DFT results

Compound	Case	Functional	Remark	Result
In-doped layered hexagonal AlN (33.3% of cation sites, layers held flat)	clamped to the wurtzite phase's (0001) plane at -2% biaxial strain, one quasi-random Al32In16N48 cell	r²SCAN+rVV10	the same calculation in HSE06 missed its lab check	calculated bandgap energy (counting any defect levels) 2.10 eV
fluorinated alpha-Al2O3(0001), 10.2 F/nm²	reaction Al* + 3 F* + Hacac(g) → Al vacancy + AlF2(acac)(g) + HF(g) at a top Al atom (originally bonded to 3 F and 3 O), in a rebuilt form of the surface, 1.37 nm² cell	HSE06-D3(BJ)//r²SCAN+rVV10	r2SCAN+rVV10 missed its lab check on which materials etch; the starting site has a lower form; the surface has many rebuilt forms, and lower ones may exist	overall reaction energy per atom removed 3.34 eV